Compound  Space group  Theory  Remark  Energy of formation [eV/atom]
orthorhombic MgPb2S3  No. 71  PET-OMAD-S (machine-learned potential)  -  -0.81
tetragonal K2Mg2AsSb  No. 99  DFT (PBEsol)  -  -0.63
orthorhombic Lu2Rh2Sb  No. 71  DFT (PBEsol)  -  -0.87
cubic Na2Pt  No. 225  DFT (r2SCAN)  -  0.00
tetragonal Zr2PdGa  No. 123  DFT (LDA)  -  -0.65
triclinic TaN2F4  No. 2  DFT (LDA)  doubtful: it includes the strain energy of another functional's geometry  -2.13
monoclinic bismuth selenochloride  No. 11  HSE06+D3(BJ)  -  -0.71
trigonal Cs2LiInCl6  No. 164  TM  -  -1.85
tetragonal NaAgCdSiO4  No. 82  hybrid DFT (HSE06)  -  -1.72
monoclinic BaSr5Ni2O8  No. 5  DFT (r2SCAN)  -  -2.43
rhombohedral LiCaBr3  No. 161  hybrid DFT (HSE06)  -  -2.04
Hg3S2Te  Imm2  DFT (LDA)  doubtful: it includes the strain energy of another functional's geometry  -0.21